First-principles data

Formula & Symmetry & Theory & Real part ε$_{1}$ of the complex permittivity for 633 nm light & Imaginary dielectric function ε$_{2}$(633 nm) \\
\hline
orthorhombic Y$_{2}$Ge$_{5}$ & Pmmn & r2SCAN meta-GGA & -7.1 & 18 \\